Computed values

formula & symmetry & system & method & mean Si–N distance (defect Si to 3 N neighbours) [Å] \\
\hline
wurtzite AlN & P6$_3$mc & Si$_{\mathrm{Al}}$, q = -1, point group Cs & HSE06 at r²SCAN's lattice & 1.803 \\